Calculated properties

rev-vdW-DF2 gives surface-bound Al(CH3)Cl2 on aluminum-terminated Ni2Al3(10-11) a shortest bond from adsorbate Al to surface Al of 2.54 Å, a shortest bond from adsorbate Cl to surface Al of 2.38 Å, a Al-C bond length within the adsorbate of 1.96 Å, a C-H bond length within the adsorbate of 1.10 Å and a Al-Cl bond length within the adsorbate of 2.37 Å.
rev-vdW-DF2 predicts that atomic Al adsorbed on Al-terminated Al3Ta(110) precovered with 9.3 C per nm² (1.4 nm² cell) (remark: the surface itself rearranges; the layer has a lower arrangement that the search missed; the search may have missed a lower arrangement of the layer; may include a further rebuilding of the surface) has a shortest bond from adsorbate Al to surface Al of 2.59 Å and a shortest bond from adsorbate Al to surface Ta of 2.95 Å.
rev-vdW-DF2 predicts that Al(N(CH3)2)3 adsorbed on Al/Sc-terminated Al3Sc(111) precovered with 6.9 Cl per nm² (2.03 nm² cell) (remark: the layer rearranges into a higher form than its reference, and a lower one may exist) has a shortest bond from adsorbate Al to surface Al of 2.76 Å, a shortest bond from adsorbate Al to surface Sc of 3.05 Å, a shortest bond from adsorbate N to surface Sc of 2.34 Å, a shortest bond from adsorbate N to surface Al of 2.04 Å, a longest Al-N bond length within the adsorbate of 1.95 Å and a longest C-N bond length within the adsorbate of 1.49 Å.
rev-vdW-DF2 predicts that surface-bound Al(C2H5)Cl on aluminum-terminated NiAl(100) has a shortest bond from adsorbate Al to surface Al of 2.60 Å, a shortest bond from adsorbate Cl to surface Al of 2.32 Å, a Al-C bond length within the adsorbate of 1.98 Å, a C-H bond length within the adsorbate of 1.10 Å, a C-C bond length within the adsorbate of 1.54 Å and a Al-Cl bond length within the adsorbate of 2.42 Å.
rev-vdW-DF2 predicts that AlHBr2 on the Al-terminated (110) surface of D0₂₃ ZrAl3 has a shortest bond from adsorbate Al to surface Al of 2.64 Å, a shortest bond from adsorbate Al to surface Zr of 2.79 Å, a shortest bond from adsorbate Br to surface Al of 2.70 Å, a shortest bond from adsorbate H to surface Al of 1.75 Å, a longest Al-Br bond length within the adsorbate of 2.45 Å and a Al-H bond length within the adsorbate of 1.80 Å.
rev-vdW-DF2 gives Al(CH3)2 adsorbed on Al-terminated θ-CuAl2(001) precovered with 2.2 Me-amd per nm² (1.83 nm² cell, Me-amd: N,N'-dimethylacetamidinate) (remark: the layer has a lower arrangement that the search missed) a shortest bond from adsorbate Al to surface Al of 2.62 Å, a Al-C bond length within the adsorbate of 2.00 Å and a C-H bond length within the adsorbate of 1.10 Å.